Computed values

formula  symmetry  case  method  result
intermetallic ReNi2  #71  -  r2SCAN meta-GGA  average energy of a set of vacancies 1.94 eV
Sc5Te8 (scandium telluride)  #12  (001) facet  r2SCAN meta-GGA  γ_surf 0.42 J/m2
intermetallic ScMg2Ag(110) surface  #225  -  r2SCAN meta-GGA  γ_surf 1.03 J/m2
Cu13Si2 (copper silicide)  #2  -  r2SCAN meta-GGA  modulus of rigidity 52 GPa; E 141 GPa
Pb2Sn2SbP2  R-3m  -  r2SCAN+rVV10  mass density 7.53 g/cm3; E_coh 3.27 eV per atom; N(E_F) 0.291 per eV per atom
InTa2Se4 (indium tantalum selenide)  #194  -  r2SCAN+rVV10  formation energy from the elements -0.82 eV per atom
Ag3Hf2F14 (silver hafnium fluoride)  #2  -  r2SCAN meta-GGA  highest magnetic moment on any atom 0.61 μB; saturation magnetisation μ_0M_s 0.00 T
Na2Sb4O11  #167  -  r2SCAN meta-GGA  volume per atom 11.8 Å³/atom
Sr3LaNb3O12 (strontium lanthanum niobium oxide)  #146  -  r2SCAN meta-GGA  formation energy from the elements -3.28 eV per atom
intermetallic TiFe2Co5  #55  -  r2SCAN meta-GGA  magnetic moment 1.62 Bohr magnetons per atom
Al2Ge2O7(11-1) surface  #15  -  learned potential, on a structure that it relaxed and DFT didn't  ML-potential ΔE_ads(OH) on the ML-relaxed, not DFT-relaxed, structure 1.41 eV
InSiS3  R-3  -  r2SCAN+rVV10  E_b (hydrogenic donor) 35.4 meV; a_B* of a hydrogen-like donor 19.7 Å; static relative permittivity ε_r screening a point charge 10.5
Pd4Cu  I4/m  -  r2SCAN meta-GGA  highest magnetic moment on any atom 0.31 μB; saturation magnetisation μ_0M_s 0.20 T; spin polarization ratio at the Fermi energy (absolute value) 60 %; energy change from FM to the most stable non-FM ordering 7.7 meV per magnetic atom
W11MoO36 (tungsten molybdenum oxide)  #1  -  r2SCAN+rVV10  incompressibility 51 GPa
RbCaBr3 (rubidium calcium bromide)  #62  -  r2SCAN+rVV10  modulus of rigidity 10 GPa; E 26 GPa
Y6RuO12 (yttrium ruthenium oxide)  #148  -  r2SCAN meta-GGA  degree of elongation of the equilibrium particle shape 1; flatness of the crystal's equilibrium form 1.07; relative area of the most exposed facet family in the Wulff construction 72 %; weighted surface energy γ̄ (Wulff shape) 0.891 J/m2; formation energy at a particle size of 5 nm -3.172 eV per atom; Wadell sphericity of the Wulff polyhedron 0.84
K2SiN2  #72  -  r2SCAN meta-GGA  volume per atom 16.5 Å³/atom
Ba6Ga7O16 (barium gallium oxide)  #220  -  r2SCAN meta-GGA  magnetic moment 0.00 Bohr magnetons per atom
intermetallic Ca2LaIr  #63  -  r2SCAN+rVV10  formation energy from the elements -0.40 eV per atom
Ba3GaO (barium gallium oxide)  #221  -  r2SCAN meta-GGA  modulus of rigidity 17 GPa; E 44 GPa
BaRu2Ge2 (barium ruthenium germanide)  #139  -  r2SCAN meta-GGA  magnetic moment 0.00 Bohr magnetons per atom
ZrTa2N (zirconium tantalum nitride)  #65  -  r2SCAN meta-GGA  volume per atom 15.8 Å³/atom
PmTiNbO6  P312  -  HSE06 hybrid DFT  formation energy from the elements -3.21 eV per atom
PbBaOTe  #12  -  r2SCAN+rVV10  volume per atom 32.5 Å³/atom